## V3Co2Rh3 in Pmmm
r2SCAN meta-GGA results
magnetization M: 0.0 μB per atom

## Ba2Pd5B4 in C2/m
r2SCAN meta-GGA results
plasma frequency: 2.96 eV
rms band velocity at the Fermi level: 4.24 ×10⁵ m/s
product of electrical resistivity ρ and carrier mean free path λ: 26.7 ×10⁻¹⁶ Ω m²
smallest intraband plasma frequency: 1.39 eV
max. plasma freq.: 3.98 eV
resistivity–mean free path product along the best axis: 16.3 ×10⁻¹⁶ Ω m²

## Zr2Rh5Ge in Pbam
r2SCAN meta-GGA results
L* (CIELAB colour): 79
color coordinate a*: 1
b* (CIELAB color): 0.00
colour coordinate C* (CIELAB): 1

## ZrGeSe3S in Cmc21
r2SCAN+rVV10 results
electron effective mass parallel to the layers: 0.54 m₀
electron effective mass m_n* (density of states): 1.1 m₀
effective density of states at the conduction band edge at 300 K: 3.1e+19 per cm³
energy separation between the two lowest conduction bands: 0.00 eV
effective mass (holes): 0.58 m₀
effective mass of holes within the layers: 0.49 m₀

## Nb6WIn in Pm-3
r2SCAN meta-GGA results
ε_1 at 633 nm: -5.5
ε_2 at 633 nm: 28

## LiOsO2F2 in P21/c
r2SCAN meta-GGA results
average Bader charge of Li: 0.92 e
average Bader charge of Os: 2.47 e
average Bader charge of O: -0.96 e
average Bader charge of F: -0.73 e

## Rh14CuAl in P4/mmm
r2SCAN meta-GGA results
mean atomic volume: 14 Å³/atom

## C4H18Cl4MnN8O4 in P21/c
r2SCAN+rVV10 results
site-projected magnetic moment of Mn: 4.22 μB

## CuCd3Br8 in C2/m
r2SCAN+rVV10 results
electron effective mass: 47.00 m₀

## Sr2Pt2Zn in C2/c
r2SCAN meta-GGA results
absolute value of the nuclear quadrupole coupling constant of zinc: 21.6 MHz
Zn NQR frequency ν_NQR (highest line): 6.31 MHz

## C8H10O3 in P-1
r2SCAN+rVV10 results
average atomic basin volume of carbon from Bader analysis: 9.1 Å³
average atomic basin volume of hydrogen from Bader analysis: 5.9 Å³
average atomic basin volume of oxygen from Bader analysis: 15.9 Å³

## Ti4Co7Ge6 in Im-3m
r2SCAN + SOC results
magnetocrystalline anisotropy energy per unit volume: 0.00 MJ/m³
magneto-crystalline anisotropy energy E_MCA: 0.00 meV per magnetic atom
spin magnetization: 0.05 T

## HfPd6Al5 in Immm
r2SCAN meta-GGA results
zz component of the Hf electric-field-gradient tensor in its principal axis system: -3.96 ×10²¹ V/m²
quadrupole asymmetry parameter for hafnium: 0.68
absolute value of the nuclear quadrupole coupling constant of hafnium: 323 MHz
Hf NQR frequency ν_NQR (highest line): 65.8 MHz

## TiMn2C in P4/nmm
r2SCAN meta-GGA results
mean atomic volume: 12 Å³/atom

## ScVO3 in R-3
r2SCAN+U results
electron effective mass m_n* (density of states): 1.4 m₀
effective density of states at the conduction band edge at 300 K: 3.9e+19 per cm³
energy difference from the first conduction band to the next with the same spin: 0.24 eV
separation between E_c↑ and E_c↓: 0.97 eV
effective mass (holes): 6.6 m₀
m*_DOS,h: 14 m₀

## K2(H2O2)(C2O4) in C2/c
r2SCAN meta-GGA results
electron effective mass m_n* (density of states): 12 m₀
effective density of states at the conduction band edge at 300 K: 1.1e+21 per cm³
energy separation between the two lowest conduction bands: 0.00 eV
effective mass (holes): 18 m₀
m*_DOS,h: 22 m₀
N_v at 300 K: 2.6e+21 per cm³

## Y5As4P in I4/m
r2SCAN meta-GGA results
mean atomic volume: 24 Å³/atom

## Ca2LaBiO6 in R-3
r2SCAN + SOC results
hole-band spin splitting: 0.00 meV
spin-splitting parameter α of the valence band: 0.00 eV Å
conduction band spin-splitting energy: 0.00 meV
conduction-band spin-splitting coefficient α: 0.00 eV Å

## NdPdCd2 in Cmcm
r2SCAN meta-GGA results
spectral reflectance R(λ) at 450 nm: 58 %
spectral reflectance R(λ) at 550 nm: 58 %
spectral reflectance R(λ) at 633 nm: 53 %
spectral reflectance R(λ) at 650 nm: 51 %

## ZnNi(CN)4 in P42/mcm
r2SCAN meta-GGA results
C11: 49.9 GPa
C12: 49.6 GPa
C13: 68.4 GPa
C33: 119 GPa
C44: -0.1 GPa
C66: 11.2 GPa

## ZrTi in Pmma
r2SCAN meta-GGA results
zz component of the Zr electric-field-gradient tensor in its principal axis system: 5.04 ×10²¹ V/m²
quadrupole asymmetry parameter for zirconium: 0.38
absolute value of the nuclear quadrupole coupling constant of zirconium: 21.5 MHz
Zr NQR frequency ν_NQR (highest line): 6.27 MHz
zz component of the Ti electric-field-gradient tensor in its principal axis system: 1.65 ×10²¹ V/m²
quadrupole asymmetry parameter for titanium: 0.07

## Fr3LaNb2O8 in P-3m1
r2SCAN meta-GGA results
average atomic basin volume of francium from Bader analysis: 39.8 Å³
average atomic basin volume of lanthanum from Bader analysis: 19.1 Å³
average atomic basin volume of niobium from Bader analysis: 11.5 Å³
average atomic basin volume of oxygen from Bader analysis: 19.2 Å³

## NaBa4Sb3O12 in Im-3m
r2SCAN meta-GGA results
number of 2p electrons per oxygen atom in filled states: 5.2
barycentre of the filled part of the O 2p band referenced to the valence band edge E_v: -1.75 eV

## Fr4AuBr3 in Cmmm
HSE06 hybrid DFT results
calculated band-gap energy: 3.6 eV